DFT results

crystal & space group & method & average volume per atom [A^3/atom] \\
\hline
Sc11TiO16 & I4/mmm & DFT-r2SCAN & 11.3 \\
tetragonal FeAuO2 & No. 132 & r2SCAN+U & 15.3 \\
rhombohedral Pb4HfSn3O12 & No. 146 & r2SCAN+rVV10 & 16.4 \\
HfOS & Pnma & r2SCAN+rVV10 & 14.3 \\
NiVTeBr2 & P-3m1 & DFT-r2SCAN & 25.4 \\
orthorhombic OF2 & No. 41 & DFT-r2SCAN & 15.8 \\
Sr9Cd4Bi8Te & Pbam & r2SCAN+rVV10 & 34.4 \\
cubic NaSbSe2 & No. 227 & r2SCAN+rVV10 & 25.3 \\
monoclinic Zn4Si10O23F2 & No. 5 & HSEsol & 14.0 \\
trirutile-type Bi2MgO6 & - & r2SCANh & 12.5 \\
trigonal HfMoTeSe3 & No. 164 & rev-vdW-DF2 & 23.7 \\
monoclinic NbTeS4 & No. 14 & DFT-r2SCAN & 26.9 \\
hexagonal PaUTi & No. 187 & DFT-PBEsol & 19.0 \\
NaNi4O8 & P63/mmc & r2SCAN+U & 11.9 \\
cubic Ba2VWO6 & No. 225 & r2SCAN+U & 13.3 \\
cubic LiGe3Te4 & No. 221 & r2SCAN+rVV10 & 25.2 \\
KTi2SbO6 & P-3 & DFT-r2SCAN & 15.2 \\
orthorhombic CsYMnSe3 & No. 63 & r2SCAN+rVV10 & 30.3 \\
Sn3SbO8 & Immm & DFT-r2SCAN & 12.5 \\
cubic Nb3Mo & No. 225 & DFT-r2SCAN & 17.3 \\
rhombohedral (NO)(AsF6) & No. 146 & r2SCAN+rVV10 & 12.7 \\
GaSi2P & R3m & DFT-r2SCAN & 20.2 \\
trigonal Ti3C2Se & No. 164 & DFT-PBEsol & 12.1 \\
orthorhombic Sr2ZrO4 & No. 61 & DFT-r2SCAN & 15.4 \\